First-principles data

Formula, Case, Method, Remark, Result
a-InGaZnO4 with a surface OH coverage of 6.9 per nm², "reaction [C4H9S]* + Ru(tmm)(CO)3 → [C4H9S]Ru(tmm)(CO)2* + CO (Ru(tmm)(CO)3 = tricarbonyl(trimethylenemethane)ruthenium) at a full inhibitor layer of butanethiol (bound by BuSH + OH* → C4H9S* + H2O; 5.2 per nm²), less one molecule per cell,, 1.16 nm² cell", rev-vdW-DF2//r²SCAN+rVV10, not checked against measurements; an unconfirmed saddle; one patch of a glass that a learned potential made; the slab has a lower form, transition-state energy (relative to the separated reactants) 1.92 eV; activation barrier (from the adsorbed state) 2.34 eV
α-quartz silicon dioxide, "Zr_Si, net spin 0 μB at charge 0 and 1 μB at charge -1", DD-r²SCAN, the same atoms are lower as another defect; such values missed their lab check, vertical photoionization energy (electron release from charge -1) 3.12 eV; vertical emission energy if radiative (hole capture at charge -1) 7.46 eV